When silver as a solute on the (110) face of Mo (space group Im-3m, cubic) (stepped (5 4 -1) surface without reconstruction, 11.5 Å terraces, steps parallel to [1-11], one first-layer Mo at the bottom of the step replaced by Ag every 8.1 Å along the step) is calculated with GGA-PBEsol (remark: converged only to about 0.04 eV), the change in the work function from the clean surface's is 0.02 eV.

When an atomic F adsorbate on the (0001)-oriented surface of Ru (space group P63/mmc, hexagonal) (F in a mid-terrace fcc site, bound to 3 terrace Ru atoms, one F per 8.1 Å of step, close-packed A step (square microfacet), unreconstructed vicinal (01-19) surface, alternating A and B steps, mean terrace width 10.5 Å) is calculated with GGA-PBEsol (remark: converged only to about 0.04 eV), the change in the work function from the clean surface's is 0.07 eV.